ZrSiO4 (space group I41/amd), Rh on Zr's site; G0W0@r2SCAN + r2SCAN relaxation energies (remark: less sure for a partly filled d or f shell; the host's gap may be too narrow; not converged with the cell's size; not checked against measurements); (0/−1) defect level above the top of the valence band 2.18 eV
Ge₄Se₃S (space group P-1, no. 2), Ir atom occupying a Ge lattice site (Ir_Ge), chemically ordered alloy, 2i lattice site, coordination shell of 1 S and 2 Se with mean radius 2.53 Å; G0W0@r2SCAN + r2SCAN+rVV10 relaxation energies (remark: spin-orbit coupling matters here, and is left out; less sure for a partly filled d or f shell; a charge may not be stable; not converged with the cell's size; not checked against measurements); (+1/0) defect level above the top of the valence band 0.69 eV; (0/−1) defect level above the top of the valence band 0.80 eV; (−1/−2) defect level above the top of the valence band 1.24 eV; (−2/−3) defect level above the top of the valence band 1.26 eV
HfZrO₄ (space group P2₁, no. 4), Sc atom occupying a Zr lattice site (Sc_Zr), ordered phase of the alloy; HSE06 (remark: less sure for a partly filled d or f shell; the host's gap may be too narrow; not checked against measurements); (+1/−1) defect level above the top of the valence band 1.04 eV; (+1/−1) defect level below the bottom of the conduction band 4.70 eV
monoclinic ZrO2 (space group P21/c), Sc on Zr's site next to interstitial H, in its lowest form at each charge; r²SCAN (remark: the pair may not be bound; not checked against measurements); (0/−2) defect level above the top of the valence band 3.50 eV; shift per unit pressure of the (0/-2) defect level measured from the valence band edge, ET − EV 22 meV/GPa; pressure dependence of the (0/-2) level depth below EC, d(EC − ET)/dP -21 meV/GPa
Ga3AlP4 (space group P-43m), Sr on Ga's site, an ordered alloy; DD-RSH-CAM (remark: this method missed its lab check); (0/−1) defect level above the top of the valence band 0.70 eV; (0/−1) defect level below the bottom of the conduction band 1.67 eV
rutile TiO₂ (space group P4₂/mnm, no. 136), Fe atom occupying a Ti lattice site (Fe_Ti), μ_tot(q = 0) = 4 μB, μ_tot(q = -1) = 5 μB; HSE06 (remark: depends on the cell's size); (0/−1) defect level above the top of the valence band 0.62 eV; (0/−1) defect level below the bottom of the conduction band 2.80 eV
YAG (Y₃Al₅O₁₂), Li atom occupying an Y lattice site (Li_Y); HSE06 (remark: the host's gap may be too narrow); (−1/−2) defect level above the top of the valence band 1.56 eV; (−1/−2) defect level below the bottom of the conduction band 4.72 eV
InAl3As4 (space group P-43m), Re on Al's site, an ordered alloy; DD-RSH-CAM (remark: spin-orbit coupling matters here, and is left out; less sure for a partly filled d or f shell); (+1/0) defect level above the top of the valence band 0.78 eV; (+1/0) defect level below the bottom of the conduction band 1.48 eV; (0/−1) defect level above the top of the valence band 1.64 eV; (0/−1) defect level below the bottom of the conduction band 0.62 eV
Zn₄SeS₃ (space group P-43m, no. 215), Ge atom occupying a Zn lattice site (Ge_Zn), ordered phase of the alloy; HSE06 (remark: the host's gap may be too narrow); (+2/0) defect level above the top of the valence band 1.46 eV; (+2/0) defect level below the bottom of the conduction band 1.57 eV
S-substitutional Ti in freestanding ML 1T-HfS₂; rev-vdW-DF2 (remark: such values missed their lab check); (+2/+1) defect level above the top of the valence band 0.42 eV; (+2/+1) defect level below the bottom of the conduction band 0.80 eV; CTL (+2/+1) w.r.t. vacuum -6.10 eV
Lu_W point defect in suspended monolayer 2H-WSe₂; rev-vdW-DF2 (remark: such values missed their lab check); (−1/−2) defect level above the top of the valence band 1.51 eV; (−1/−2) defect level below the bottom of the conduction band 0.09 eV; CTL (-1/-2) w.r.t. vacuum -3.80 eV
monoclinic Ga₂O₃, Hf–O defect pair (Hf_Ga–Oᵢ), minimum-energy configuration at every charge state; DD-r2SCAN (remark: the pair may not be bound; not checked against measurements); (+2/+1) defect level above the top of the valence band 1.52 eV; shift per unit pressure of the (+2/+1) defect level measured from the valence band edge, ET − EV -5 meV/GPa; pressure dependence of the (+2/+1) level depth below EC, d(EC − ET)/dP 50 meV/GPa